DFT results

crystal; symmetry; case; functional; result
SrCaIr4Ge4; Cmmm; -; HISS; mean atomic volume 18.1 A^3/atom
Pt3Al; Pm-3m; +0.8% biaxial strain in the (110) plane; WC; calculated electronic band gap 0.00 eV
MgZn5Y4Mn2; I4mm; -; HSE06; "density of states N(E) averaged over approximately E_F ± 0.4 eV 0.444 states/eV per atom; spin polarization P close to the Fermi level -24.99 %; largest atomic spin magnetic moment 4.510 Bohr magnetons"
Ba2Ca2Au4As3P; Cm; -; HSE06; mean atomic volume 24.4 A^3/atom